1. LaSb3O9 [Cmcm], antisite La on the Sb sublattice (LaSb), 4a site at (0, 0, 0): DFT-HSE06 (remark: further charges may be stable) trap level E_t − E_v (1-/2-) 0.92 eV, trap depth E_c − E_t (1-/2-) 2.60 eV